{"compound": "As1 Bi3 Te6", "space_group": "#8", "method": "r2SCAN+D4", "modulus of elasticity in shear [GPa]": 16, "Young modulus [GPa]": 41}
{"compound": "Hf2InC MAX phase", "space_group": "P63/mmc", "method": "GGA-PBEsol", "modulus of elasticity in shear [GPa]": 100, "Young modulus [GPa]": 243}
{"compound": "Sc5 Te6", "space_group": "#12", "method": "r2SCAN+rVV10", "modulus of elasticity in shear [GPa]": 37, "Young modulus [GPa]": 91}
{"compound": "In1 Se3 Y1", "space_group": "#160", "method": "r2SCAN+rVV10", "modulus of elasticity in shear [GPa]": 19, "Young modulus [GPa]": 47}
{"compound": "LiHf3Rh4", "space_group": "P4/mmm", "method": "r2SCAN meta-GGA", "modulus of elasticity in shear [GPa]": 52, "Young modulus [GPa]": 140}
{"compound": "Mn5FeCo6", "space_group": "Cmmm", "method": "r2SCAN meta-GGA", "modulus of elasticity in shear [GPa]": 115, "Young modulus [GPa]": 291}
{"compound": "Br1 Mn2 O6 Sb3", "space_group": "#13", "method": "r2SCAN+U+rVV10", "modulus of elasticity in shear [GPa]": 16, "Young modulus [GPa]": 41}
{"compound": "Pd5Ge", "space_group": "C2/m", "method": "r2SCAN meta-GGA", "modulus of elasticity in shear [GPa]": 47, "Young modulus [GPa]": 128}
{"compound": "Ca3 In1 Pt2", "space_group": "#227", "method": "r2SCAN meta-GGA", "modulus of elasticity in shear [GPa]": 29, "Young modulus [GPa]": 75}
{"compound": "P4 Pd4 Sr3", "space_group": "#71", "method": "r2SCAN meta-GGA", "modulus of elasticity in shear [GPa]": 41, "Young modulus [GPa]": 108}
{"compound": "CdP2", "space_group": "Pna21", "method": "r2SCAN+rVV10", "modulus of elasticity in shear [GPa]": 30, "Young modulus [GPa]": 77}
{"compound": "Cu1 O48 P16 Sn3 Zn4", "space_group": "#1", "method": "r2SCAN meta-GGA", "modulus of elasticity in shear [GPa]": 20, "Young modulus [GPa]": 50}
{"compound": "F11 Hf2 Nd1", "space_group": "#72", "method": "r2SCAN meta-GGA", "modulus of elasticity in shear [GPa]": 51, "Young modulus [GPa]": 128}
{"compound": "Dy1 N2 U1", "space_group": "#166", "method": "r2SCAN meta-GGA", "modulus of elasticity in shear [GPa]": 110, "Young modulus [GPa]": 274}
{"compound": "Cd1 Cu2 Se3 Sn1 Te1", "space_group": "#8", "method": "r2SCAN meta-GGA", "modulus of elasticity in shear [GPa]": 21, "Young modulus [GPa]": 57}
{"compound": "Cu1 Li1 O1", "space_group": "#139", "method": "r2SCAN meta-GGA", "modulus of elasticity in shear [GPa]": 36, "Young modulus [GPa]": 93}
{"compound": "Al4 Ca1 S7", "space_group": "#31", "method": "r2SCAN meta-GGA", "modulus of elasticity in shear [GPa]": 18, "Young modulus [GPa]": 42}
{"compound": "C2 Cr2 V1", "space_group": "#63", "method": "GGA-PBEsol", "modulus of elasticity in shear [GPa]": 120, "Young modulus [GPa]": 319}
{"compound": "BiCuSb14Te24", "space_group": "Cm", "method": "r2SCAN+rVV10", "modulus of elasticity in shear [GPa]": 15, "Young modulus [GPa]": 39}
{"compound": "C3 Sc1 Ta2", "space_group": "#71", "method": "r2SCAN meta-GGA", "modulus of elasticity in shear [GPa]": 217, "Young modulus [GPa]": 519}
{"compound": "MgCoNi", "space_group": "Amm2", "method": "r2SCAN meta-GGA", "modulus of elasticity in shear [GPa]": 57, "Young modulus [GPa]": 149}
{"compound": "β-mercuric chromate", "method": "r2SCAN meta-GGA", "modulus of elasticity in shear [GPa]": 7, "Young modulus [GPa]": 21}
{"compound": "O2 Zr5", "space_group": "#15", "method": "r2SCAN meta-GGA", "modulus of elasticity in shear [GPa]": 79, "Young modulus [GPa]": 201}
{"compound": "Fe1 Ge15 Se8 Te8", "space_group": "#1", "method": "r2SCAN meta-GGA", "modulus of elasticity in shear [GPa]": 20, "Young modulus [GPa]": 48}
{"compound": "Co5 Ni4", "space_group": "#139", "method": "r2SCAN meta-GGA", "modulus of elasticity in shear [GPa]": 100, "Young modulus [GPa]": 261}
{"compound": "eta-manganese(II) nitride", "method": "r2SCAN+U", "modulus of elasticity in shear [GPa]": 81, "Young modulus [GPa]": 201}
{"compound": "laitakarite (Bi₄Se₃)", "method": "r2SCAN+rVV10", "modulus of elasticity in shear [GPa]": 20, "Young modulus [GPa]": 51}
{"compound": "Cd1 Pt1 Sr1", "space_group": "#62", "method": "r2SCAN+rVV10", "modulus of elasticity in shear [GPa]": 27, "Young modulus [GPa]": 72}
{"compound": "La4 O18 Si5 W1", "space_group": "#1", "method": "r2SCAN meta-GGA", "modulus of elasticity in shear [GPa]": 23, "Young modulus [GPa]": 63}
{"compound": "B2 Mg1 Mn1 O5", "space_group": "#2", "method": "r2SCAN+U", "modulus of elasticity in shear [GPa]": 52, "Young modulus [GPa]": 138}
{"compound": "NaCl-type scandium bismuthide", "method": "r2SCAN+rVV10", "modulus of elasticity in shear [GPa]": 38, "Young modulus [GPa]": 95}
{"compound": "Ga11 La1 O20 Sr2", "space_group": "#8", "method": "r2SCAN+rVV10", "modulus of elasticity in shear [GPa]": 54, "Young modulus [GPa]": 141}